Relaxed structures from a DFT study of these cases:
- an O vacancy with added 2 H near the interface of amorphous HfO2 on amorphous InGa3Zn2O8
- an O vacancy near the interface of amorphous HfO2 on amorphous InGa3Zn2O8

They can include metastable forms and reference structures, such as a clean host or a free molecule. Learned potentials proposed many of the starting structures, and made any amorphous part.

A periodic cell (Ga30H2Hf40In10O159Zn20, charge +4), relaxed in r2SCAN:
261
Lattice="11 0 0 0 11 0 0 0 25.96" pbc="T T T"
O 6.342 8.353 0.001
Ga 0.871 4.833 0.234
O 0.619 1.31 0.346
Ga 1.832 9.335 0.545
O 4.52 5.725 0.726
O 4.293 10.975 0.667
O 0.633 7.965 0.772
O 3.474 8.449 0.918
Zn 4.767 1.881 0.998
O 10.271 5.815 0.951
In 9.714 2.433 1.072
O 7.687 9.943 1.352
Zn 7.271 0.84 1.739
O 1.839 5.501 1.72
O 7.212 5.874 1.704
Zn 7.117 7.963 1.795
In 9.78 9.834 1.841
O 1.018 10.347 1.91
Ga 1.391 1.294 2.095
O 6.22 2.612 2.145
Zn 5.739 4.572 2.066
Ga 4.516 9.76 2.1
O 3.152 2.009 2.174
Ga 0.5 6.777 2.286
O 9.103 7.787 2.333
O 0.602 3.04 2.354
O 9.335 0.865 2.469
Ga 8.912 5.58 2.537
In 3.458 6.768 2.458
O 8.899 3.704 2.554
Zn 2.651 3.828 2.696
O 5.258 8.06 2.834
O 5.768 0.043 3.007
O 1.677 7.863 3.203
O 4.269 4.883 3.364
O 3.337 10.136 3.472
Zn 7.557 2.849 3.613
O 10.592 5.779 3.572
Zn 4.03 0.984 3.687
Ga 1.481 9.689 3.708
Ga 0.197 4.058 3.875
O 1.168 0.758 4.044
O 10.318 9.656 4.018
O 8.175 6.048 4.301
In 10.085 0.801 4.491
In 9.099 7.936 4.481
Ga 6.76 10.629 4.476
O 1.924 4.269 4.586
Ga 5.511 7.838 4.662
O 7.132 8.864 4.7
O 3.504 6.901 4.822
O 8.029 0.96 4.935
O 10.271 2.933 5.008
O 6.662 3.511 5.136
Ga 3.513 5.048 5.128
O 3.682 1.905 5.282
Ga 7.231 5.165 5.561
O 1.65 9.441 5.601
O 5.874 6.385 5.698
O 5.902 0.232 6.001
In 1.892 1.197 6.011
Ga 2.793 8.108 5.976
Zn 5.085 2.845 6.104
O 4.599 8.702 6.302
O 9.761 7.909 6.462
O 10.81 0.349 6.622
Ga 7.461 1.15 6.743
Zn 0.013 9.358 6.662
Ga 10.455 3.363 6.768
O 4.104 4.481 6.818
O 10.521 5.147 7.13
Ga 4.749 10.377 7.091
O 1.083 2.672 7.314
O 7.901 5.189 7.327
Zn 5.669 7.276 7.347
O 3.079 0.064 7.47
O 9.075 2.321 7.545
O 6.281 2.323 7.591
Ga 9.134 6.584 7.565
O 2.108 7.468 7.583
Zn 1.049 5.897 7.779
O 8.279 10.797 7.822
Ga 9.879 0.684 8.246
O 7.377 7.644 8.23
In 7.706 3.561 8.709
Ga 4.293 4.642 8.681
O 0.466 9.746 8.671
O 5.722 10.318 8.662
Ga 7.466 9.418 8.837
O 4.606 6.639 8.86
Ga 2.213 10.363 8.931
Zn 1.878 2.614 8.97
Zn 5.412 1.435 9.122
O 10.195 6.833 9.153
O 3.832 2.913 9.288
O 2.41 5.452 9.285
Ga 2.883 7.401 9.302
O 6.03 4.564 9.731
O 3.408 9.157 9.697
Ga 10.727 8.568 9.899
O 1.903 0.808 9.995
O 7.131 1.951 10.029
O 8.978 9.239 10.046
O 9.874 1.076 10.114
In 6.39 6.639 10.094
O 9.124 4.009 10.235
O 6.489 8.815 10.542
Ga 9.498 5.768 10.552
O 1.347 7.605 10.591
Ga 4.923 9.873 10.642
O 4.824 0.689 10.824
O 1.428 3.255 10.792
Ga 1.598 5.112 10.896
Ga 8.241 1.001 11.115
Zn 0.453 0.356 11.153
O 8.141 6.749 11.183
In 3.292 2.024 11.277
Zn 6.321 3.101 11.453
O 10.931 5.324 11.612
Ga 8.086 8.699 11.633
In 10.373 3.096 11.812
O 5.024 6.598 11.792
O 0.007 9.542 11.762
H 4.705 7.508 12.035
O 4.599 3.482 12.285
O 8.089 10.605 12.302
Ga 1.048 8.124 12.392
O 4.66 9.274 12.421
Ga 4.078 5.187 12.494
O 2.36 5.768 12.462
O 7.59 2.094 12.59
O 2.679 0.836 12.848
O 10.799 1.272 12.79
O 10.773 7.281 13.391
O 7.846 8.223 13.387
Zn 9.998 10.408 13.354
O 1.123 3.452 13.512
O 9.561 4.151 13.495
Zn 3.405 10.193 13.537
Zn 6.063 8.802 13.636
O 2.285 8.491 13.714
Hf 0.26 5.294 13.76
Hf 7.305 0.835 14.194
Hf 1.494 1.655 14.216
O 4.383 5.461 14.373
H 5.282 5.861 14.453
Zn 9.158 7.496 14.613
O 6.716 4.5 14.757
Hf 3.157 7.194 14.906
O 8.739 10.644 14.922
O 0.326 10.671 14.865
O 5.575 1.728 14.974
O 5.066 7.823 15.017
O 1.684 5.814 15.206
O 6.034 10.305 15.167
O 8.468 2.126 15.299
Hf 4.965 3.575 15.309
Hf 8.545 4.149 15.285
O 9.99 5.742 15.405
O 2.945 10.744 15.398
O 3.017 2.808 15.451
Hf 9.87 0.838 16.14
O 0.647 1.78 16.054
O 8.031 7.711 16.231
Hf 4.607 0.427 16.417
Hf 1.258 9.616 16.385
O 2.64 7.973 16.615
O 10.886 7.991 16.646
Hf 6.274 8.675 16.553
Hf 0.496 5.984 16.918
O 10.977 3.971 16.975
Hf 1.844 2.965 17.248
O 5.324 3.973 17.154
O 8.281 4.437 17.285
O 10.361 10.358 17.498
O 4.806 9.746 17.587
O 6.017 1.147 17.71
O 5.471 7.17 17.665
Hf 9.174 8.479 17.836
O 3.507 1.763 17.872
O 9.431 1.776 17.907
O 2.108 4.923 17.916
O 7.513 9.698 17.949
O 2.16 10.237 17.965
Hf 6.837 5.641 18.078
Hf 3.595 8.147 18.534
O 1.033 1.828 18.747
Hf 9.966 3.652 18.758
O 10.648 5.842 18.764
O 8.153 6.947 18.808
Hf 5.276 2.785 18.903
O 1.647 7.664 19.086
Hf 10.187 0.486 19.312
Hf 6.601 0.067 19.396
Hf 2.707 0.537 19.467
O 5.982 4.741 19.542
O 10.106 8.456 19.605
O 3.773 6.45 19.66
O 6.985 2.136 19.865
O 8.627 4.555 19.926
Hf 1.731 5.719 19.875
O 4.702 0.96 20.04
O 3.467 9.493 20.078
O 0.582 4.022 20.213
O 8.497 10.836 20.197
O 0.834 10.777 20.259
Hf 9.447 6.425 20.45
O 9.838 2.166 20.462
O 4.132 3.415 20.455
Hf 0.871 8.785 20.671
O 6.247 9.783 20.986
O 2.365 1.673 21.203
Hf 4.663 5.301 21.232
O 0.358 6.768 21.281
Hf 7.701 3.328 21.389
O 8.175 7.651 21.421
Hf 0.564 2.431 21.517
O 2.585 5.547 21.707
Hf 4.433 9.056 21.909
Hf 8.183 9.608 21.901
O 6.575 4.884 22.018
O 5.314 7.173 21.995
O 10.328 9.48 22.006
Hf 4.227 2.04 22.094
O 2.34 8.395 22.112
O 9.059 5.396 22.273
O 6.254 2.182 22.507
O 4.236 10.976 22.535
O 4.214 3.998 22.932
Hf 7.219 6.63 22.936
O 8.713 2.775 23.038
O 0.493 3.546 23.123
Hf 1.654 6.725 23.108
O 0.424 0.98 23.208
O 7.234 8.679 23.524
O 8.723 10.742 23.549
Hf 10.738 10.186 23.829
Hf 9.633 4.407 23.951
O 0.358 8.195 23.967
O 4.301 8.922 24.03
O 3.188 1.721 24.051
Hf 7.113 2.176 24.442
O 3.148 6.359 24.382
O 0.335 5.782 24.524
O 5.836 5.961 24.483
O 8.602 6.4 24.586
Hf 3.93 10.86 24.579
O 6.073 0.289 24.675
Hf 1.268 2.198 24.654
Hf 4.148 4.476 24.849
O 1.904 10.278 24.936
O 8.051 3.869 25.174
Hf 7.513 9.964 25.184
O 5.424 2.986 25.413
Hf 10.225 7.354 25.405
Hf 4.671 7.455 25.375
O 10.693 3.482 25.527
O 2.336 3.827 25.503
O 9.638 9.389 25.556
Zn 7.241 5.48 25.811
O 8.2 1.21 25.9

A periodic cell (Ga30H2Hf40In10O159Zn20, charge +2), relaxed in r2SCAN:
261
Lattice="11 0 0 0 11 0 0 0 25.96" pbc="T T T"
O 6.321 8.386 0.014
Ga 0.869 4.843 0.227
O 0.624 1.315 0.366
Ga 1.824 9.345 0.562
O 4.515 5.74 0.732
O 4.289 10.99 0.661
O 0.618 7.98 0.779
O 3.472 8.466 0.917
Zn 4.767 1.89 1.012
O 10.271 5.823 0.957
In 9.713 2.451 1.096
O 7.692 9.962 1.352
Zn 7.275 0.86 1.748
O 1.838 5.502 1.709
O 7.188 5.885 1.723
Zn 7.097 7.981 1.81
In 9.78 9.841 1.854
O 1.016 10.351 1.929
Ga 1.39 1.297 2.122
Zn 5.731 4.582 2.115
Ga 4.509 9.781 2.104
O 3.147 2.025 2.178
O 6.22 2.627 2.156
Ga 0.505 6.777 2.285
O 9.078 7.795 2.333
O 0.574 3.035 2.367
O 9.327 0.88 2.481
In 3.461 6.779 2.474
O 8.883 3.727 2.566
Ga 8.899 5.608 2.55
Zn 2.642 3.839 2.701
O 5.235 8.084 2.859
O 5.766 0.066 3.001
O 1.696 7.87 3.17
O 4.245 4.913 3.375
O 3.334 10.174 3.469
O 10.59 5.795 3.572
Zn 4.041 1.014 3.711
Zn 7.554 2.867 3.653
Ga 1.496 9.68 3.736
Ga 0.171 4.067 3.883
O 10.302 9.668 4.008
O 1.171 0.771 4.053
O 8.172 6.072 4.3
In 10.086 0.823 4.512
In 9.068 7.966 4.495
Ga 6.751 10.67 4.486
O 1.904 4.252 4.562
Ga 5.461 7.895 4.705
O 7.11 8.903 4.687
O 8.023 1.003 4.946
O 3.466 6.909 4.873
O 10.238 2.981 5.039
O 6.609 3.576 5.121
Ga 3.461 5.059 5.15
O 3.694 1.976 5.276
Ga 7.218 5.209 5.572
O 1.625 9.362 5.599
O 5.893 6.454 5.725
O 5.89 0.266 5.999
In 1.902 1.274 6.012
Ga 2.754 8.052 6.105
Zn 5.074 2.901 6.179
O 4.568 8.73 6.316
O 9.737 7.934 6.464
O 10.819 0.368 6.561
Zn 0.007 9.363 6.665
Ga 7.475 1.144 6.78
Ga 10.442 3.422 6.806
O 4.065 4.535 6.82
Ga 4.737 10.41 7.109
O 1.057 2.682 7.321
O 7.953 5.208 7.295
O 10.553 5.175 7.277
O 3.036 0.059 7.405
Zn 5.651 7.305 7.39
O 6.321 2.341 7.6
O 9.102 2.345 7.604
Ga 9.149 6.62 7.602
O 2.025 7.479 7.699
O 8.33 10.804 7.823
Ga 9.959 0.664 8.238
Zn 0.949 5.915 8.247
O 7.399 7.687 8.239
O 5.769 10.405 8.624
In 7.689 3.621 8.716
Ga 4.215 4.717 8.71
O 0.373 9.89 8.664
O 4.542 6.729 8.855
Ga 7.453 9.462 8.86
Ga 2.19 10.39 8.899
Zn 1.783 2.708 9.014
Zn 5.492 1.516 9.187
O 3.785 2.918 9.152
O 10.207 6.92 9.201
Ga 2.856 7.444 9.419
O 5.988 4.694 9.497
O 2.402 5.506 9.577
O 3.441 9.227 9.597
O 1.948 0.824 9.983
Ga 10.71 8.717 9.98
O 9.942 1.077 10.098
O 7.184 2.053 10.121
In 6.376 6.711 10.091
O 8.95 9.369 10.14
O 8.876 4.157 10.49
O 6.441 8.871 10.518
O 1.327 7.877 10.577
Ga 9.576 5.877 10.665
Ga 4.862 9.897 10.685
O 4.856 0.715 10.811
O 1.209 3.201 10.791
Ga 8.313 0.924 11.013
Zn 0.526 0.478 11.191
In 3.344 2.064 11.156
O 8.179 6.88 11.179
Ga 1.933 4.897 11.37
Zn 7.169 3.428 11.687
O 0.021 5.348 11.659
Ga 7.976 8.789 11.704
O 3.595 4.057 11.794
O 5.205 6.536 11.836
In 10.308 3.143 11.936
O 0.091 9.657 11.855
Ga 5.28 4.742 12.091
O 7.776 10.666 12.248
O 4.5 9.311 12.399
O 8.306 2.095 12.546
Ga 1.139 8.103 12.458
O 2.103 6.376 12.778
O 2.886 1.048 12.908
O 0.039 1.349 12.904
Zn 5.698 7.948 13.11
O 1.341 3.772 13.417
O 10.615 7.466 13.395
O 7.596 8.216 13.407
Zn 10.3 10.408 13.444
Zn 3.452 10.297 13.558
O 9.68 4.21 13.706
H 3.437 4.626 13.679
Hf 0.234 5.542 13.802
O 2.143 8.664 14.031
Hf 7.442 0.798 14.077
Hf 1.658 1.989 14.118
O 4.177 5.093 14.134
H 7.102 5.06 14.144
Hf 3.149 6.977 14.617
Zn 9.022 7.6 14.552
O 5.716 1.869 14.844
O 8.854 10.627 14.777
O 5 7.699 14.93
O 7.019 4.656 15.02
O 0.337 10.578 15.082
O 6.141 10.422 15.215
O 8.57 2.09 15.306
Hf 5.071 3.651 15.349
O 1.649 5.748 15.3
O 3.052 10.852 15.394
O 3.154 2.887 15.499
O 10.022 5.928 15.528
Hf 9.04 4.067 15.675
O 0.647 1.937 15.871
Hf 9.963 0.79 16.118
O 8.029 7.77 16.216
Hf 1.552 9.447 16.151
Hf 4.753 0.459 16.305
Hf 6.221 8.664 16.349
O 2.72 7.712 16.543
O 10.951 8.094 16.748
O 10.88 4.042 16.932
Hf 0.584 6.159 16.999
Hf 1.842 2.964 17.219
O 5.391 4.037 17.203
O 4.756 9.728 17.44
O 8.272 4.418 17.481
O 5.471 7.192 17.629
O 9.998 10.398 17.585
O 6.022 1.178 17.711
Hf 9.105 8.51 17.839
O 3.497 1.818 17.883
O 9.525 1.881 17.878
O 2.121 10.138 17.881
O 2.093 4.842 17.97
O 7.358 9.61 17.975
Hf 6.779 5.662 18.098
Hf 3.628 8.077 18.424
O 1.026 1.791 18.663
O 10.68 5.78 18.826
O 8.154 6.906 18.82
Hf 5.261 2.771 18.912
Hf 10.021 3.686 18.855
O 1.656 7.561 19.014
Hf 10.156 0.514 19.278
Hf 6.571 0.009 19.363
Hf 2.69 0.489 19.364
O 6.044 4.717 19.608
O 3.805 6.405 19.65
O 10.113 8.398 19.602
O 6.962 2.103 19.869
Hf 1.769 5.664 19.904
O 4.675 0.925 20.004
O 3.443 9.439 20.011
O 8.722 4.54 20.095
O 0.814 10.754 20.188
O 8.467 10.821 20.169
O 0.658 3.957 20.266
O 9.842 2.154 20.492
O 4.14 3.412 20.476
Hf 9.457 6.464 20.474
Hf 0.898 8.761 20.574
O 6.224 9.782 20.995
O 2.357 1.62 21.15
Hf 4.692 5.303 21.264
O 0.396 6.762 21.275
Hf 7.644 3.295 21.37
O 8.124 7.678 21.396
Hf 0.565 2.368 21.548
O 2.622 5.563 21.741
Hf 4.407 9.048 21.869
Hf 8.179 9.622 21.886
O 5.313 7.179 22
O 10.329 9.476 21.977
Hf 4.194 2.015 22.076
O 6.606 4.886 22.073
O 2.322 8.414 22.091
O 9.109 5.564 22.382
O 6.22 2.156 22.518
O 4.215 10.96 22.522
O 4.217 3.984 22.946
O 8.69 2.81 23.017
Hf 7.248 6.655 22.965
O 0.479 3.519 23.138
Hf 1.647 6.75 23.102
O 0.44 0.962 23.223
O 7.26 8.692 23.538
O 8.729 10.755 23.538
Hf 10.731 10.168 23.803
O 3.172 1.706 24.035
Hf 9.629 4.411 23.951
O 0.344 8.192 23.965
O 4.297 8.916 24.011
Hf 7.093 2.19 24.442
O 3.132 6.37 24.395
O 0.33 5.786 24.527
O 5.823 5.976 24.49
Hf 3.927 10.848 24.57
O 6.07 0.293 24.671
Hf 1.266 2.195 24.675
O 8.56 6.438 24.671
Hf 4.144 4.493 24.852
O 1.907 10.27 24.942
O 8.04 3.882 25.168
Hf 7.519 9.98 25.19
O 5.414 2.993 25.418
Hf 10.214 7.358 25.416
Hf 4.662 7.468 25.379
O 10.686 3.488 25.539
O 2.335 3.825 25.501
O 9.638 9.401 25.551
Zn 7.214 5.476 25.835
O 8.192 1.229 25.897

A periodic cell (Ga30H2Hf40In10O159Zn20, charge +2), relaxed in r2SCAN:
261
Lattice="11 0 0 0 11 0 0 0 25.96" pbc="T T T"
O 6.316 8.386 0.008
Ga 0.869 4.837 0.226
O 0.619 1.311 0.361
Ga 1.821 9.341 0.558
O 4.512 5.735 0.735
O 4.286 10.985 0.659
O 0.606 7.985 0.788
O 3.467 8.46 0.918
Zn 4.763 1.886 1.002
O 10.271 5.819 0.96
In 9.707 2.447 1.087
O 7.69 9.958 1.345
Zn 7.272 0.855 1.742
O 1.834 5.5 1.709
O 7.182 5.878 1.719
Zn 7.091 7.974 1.8
In 9.779 9.835 1.845
O 1.017 10.35 1.928
Ga 1.386 1.295 2.114
Zn 5.72 4.579 2.104
Ga 4.503 9.776 2.101
O 3.143 2.021 2.172
O 6.215 2.622 2.152
Ga 0.503 6.774 2.287
O 9.069 7.791 2.328
O 0.571 3.034 2.36
O 9.323 0.876 2.474
Ga 8.894 5.606 2.542
In 3.459 6.773 2.47
O 8.882 3.724 2.562
Zn 2.636 3.833 2.699
O 5.231 8.079 2.859
O 5.763 0.061 2.997
O 1.693 7.867 3.175
O 4.238 4.902 3.377
O 3.333 10.175 3.471
Zn 7.544 2.872 3.644
O 10.583 5.795 3.573
Zn 4.045 1.017 3.702
Ga 1.495 9.681 3.729
Ga 0.159 4.064 3.873
O 1.164 0.773 4.05
O 10.295 9.665 4.005
O 8.16 6.071 4.291
In 10.075 0.818 4.504
In 9.057 7.963 4.487
Ga 6.739 10.66 4.484
O 1.891 4.241 4.564
Ga 5.455 7.885 4.706
O 7.1 8.895 4.693
O 8.011 0.992 4.943
O 3.466 6.899 4.862
O 10.222 2.974 5.027
O 6.607 3.574 5.121
Ga 3.449 5.048 5.15
O 3.7 1.992 5.261
Ga 7.213 5.209 5.566
O 1.617 9.366 5.595
O 5.886 6.45 5.735
O 5.879 0.242 6.005
In 1.902 1.297 5.992
Ga 2.733 8.04 6.079
Zn 5.067 2.92 6.182
O 4.545 8.716 6.323
O 9.726 7.934 6.457
O 10.802 0.371 6.56
Zn 10.989 9.369 6.644
Ga 7.46 1.135 6.77
Ga 10.426 3.409 6.792
O 4.052 4.551 6.832
Ga 4.716 10.398 7.112
O 1.052 2.693 7.303
O 7.964 5.199 7.28
O 10.55 5.164 7.262
O 3.026 0.082 7.392
Zn 5.606 7.288 7.399
O 6.313 2.333 7.59
O 9.091 2.337 7.602
Ga 9.162 6.606 7.587
O 1.996 7.435 7.659
O 8.306 10.795 7.823
Ga 9.937 0.649 8.239
Zn 0.954 5.847 8.247
O 7.379 7.669 8.227
O 5.747 10.373 8.637
In 7.687 3.62 8.702
Ga 4.192 4.711 8.737
O 0.351 9.893 8.655
Ga 7.446 9.439 8.845
O 4.525 6.745 8.914
Ga 2.16 10.414 8.875
Zn 1.758 2.711 9.004
O 3.769 2.901 9.126
Zn 5.46 1.555 9.177
O 10.195 6.913 9.198
O 5.995 4.707 9.447
Ga 2.801 7.449 9.367
O 3.408 9.229 9.536
O 2.389 5.493 9.579
O 1.921 0.832 9.976
Ga 10.712 8.711 9.977
O 9.885 1.07 10.098
O 7.121 2.121 10.139
In 6.404 6.675 10.058
O 8.946 9.339 10.126
O 8.853 4.173 10.497
O 6.423 8.829 10.515
O 1.326 7.879 10.568
Ga 4.856 9.897 10.591
Ga 9.566 5.886 10.666
O 4.835 0.707 10.783
O 1.167 3.203 10.765
Ga 8.248 0.984 11.018
In 3.337 2.065 11.139
Zn 0.486 0.501 11.177
O 8.143 6.859 11.194
Ga 1.919 4.857 11.418
Zn 7.112 3.539 11.69
O 3.619 4.07 11.707
O 0.009 5.384 11.667
Ga 7.976 8.809 11.677
H 4.25 6.891 11.78
O 0.108 9.661 11.849
O 5.165 6.595 11.908
In 10.278 3.161 11.952
O 7.709 10.697 12.217
O 4.415 9.282 12.307
Ga 5.173 4.725 12.425
O 8.263 2.152 12.542
Ga 1.172 8.109 12.461
O 2.186 6.399 12.734
O 2.881 1.062 12.904
O 0.036 1.363 12.903
Zn 5.752 8.289 13.247
O 1.313 3.815 13.313
O 10.641 7.481 13.399
O 7.64 8.239 13.386
Zn 10.337 10.428 13.441
Zn 3.401 10.283 13.526
O 9.688 4.214 13.738
Hf 0.221 5.556 13.811
O 2.186 8.614 14.038
Hf 7.442 0.855 14.076
Hf 1.677 2.073 14.079
O 4.444 5.206 14.187
H 7.038 5.413 14.537
Hf 3.213 6.861 14.612
Zn 9.079 7.665 14.569
O 8.869 10.661 14.728
O 5.717 1.915 14.834
O 4.971 7.845 14.951
O 0.342 10.523 15.101
O 7.06 4.762 15.25
O 6.168 10.445 15.208
O 8.581 2.106 15.313
O 1.659 5.699 15.279
Hf 5.024 3.704 15.358
O 3.094 10.812 15.384
O 3.121 2.92 15.479
O 10.045 5.931 15.551
Hf 9.069 4.072 15.717
O 0.652 1.939 15.812
Hf 9.982 0.776 16.101
Hf 1.603 9.398 16.112
O 8.041 7.802 16.184
Hf 4.768 0.485 16.293
Hf 6.231 8.695 16.399
O 2.72 7.618 16.553
O 10.979 8.081 16.746
O 10.911 4.029 16.941
Hf 0.645 6.161 17.014
Hf 1.842 2.948 17.206
O 5.335 4.047 17.238
O 4.783 9.76 17.48
O 8.326 4.349 17.564
O 5.485 7.188 17.62
O 9.983 10.378 17.566
O 6.055 1.18 17.699
O 3.518 1.786 17.838
Hf 9.131 8.48 17.828
O 9.559 1.859 17.865
O 2.16 10.066 17.864
O 2.125 4.818 17.97
Hf 6.784 5.618 18.047
O 7.382 9.588 17.994
Hf 3.633 8.06 18.418
O 1.057 1.733 18.622
O 10.705 5.758 18.828
O 8.173 6.861 18.781
Hf 5.268 2.757 18.903
Hf 10.026 3.665 18.859
O 1.664 7.526 19.008
Hf 2.701 0.453 19.332
Hf 10.166 0.481 19.262
Hf 6.572 10.996 19.352
O 6.094 4.701 19.603
O 3.823 6.391 19.644
O 10.125 8.382 19.596
O 6.966 2.085 19.867
Hf 1.784 5.633 19.907
O 4.674 0.911 19.985
O 3.431 9.412 20.019
O 8.778 4.518 20.157
O 0.829 10.723 20.164
O 8.471 10.81 20.162
O 0.698 3.918 20.253
O 9.874 2.119 20.473
O 4.153 3.409 20.466
Hf 9.463 6.458 20.469
Hf 0.92 8.739 20.566
O 6.223 9.777 20.991
O 2.365 1.594 21.127
Hf 4.707 5.301 21.255
O 0.407 6.741 21.272
Hf 7.624 3.291 21.358
O 8.111 7.673 21.371
Hf 0.577 2.344 21.541
O 2.639 5.559 21.741
Hf 4.411 9.04 21.867
Hf 8.183 9.615 21.872
O 5.315 7.174 22
O 10.335 9.463 21.967
Hf 4.189 2.005 22.065
O 6.611 4.886 22.078
O 2.322 8.404 22.1
O 9.121 5.607 22.409
O 6.213 2.146 22.517
O 4.218 10.953 22.519
O 4.219 3.974 22.939
O 8.688 2.814 22.997
Hf 7.256 6.659 22.966
O 0.478 3.508 23.13
Hf 1.645 6.739 23.099
O 0.448 0.949 23.219
O 7.262 8.69 23.53
O 8.733 10.748 23.528
Hf 10.732 10.156 23.793
Hf 9.633 4.403 23.938
O 3.169 1.701 24.027
O 0.345 8.183 23.965
O 4.297 8.91 24.011
Hf 7.091 2.187 24.433
O 3.129 6.361 24.397
O 0.33 5.778 24.529
O 5.819 5.97 24.488
Hf 3.928 10.842 24.564
O 6.07 0.289 24.669
Hf 1.264 2.19 24.67
O 8.547 6.451 24.691
Hf 4.143 4.487 24.84
O 1.908 10.265 24.94
O 8.043 3.877 25.156
Hf 7.521 9.975 25.181
O 5.415 2.989 25.414
Hf 10.213 7.351 25.415
Hf 4.66 7.461 25.376
O 10.685 3.485 25.535
O 2.335 3.818 25.499
O 9.638 9.398 25.545
Zn 7.211 5.465 25.831
O 8.191 1.227 25.89
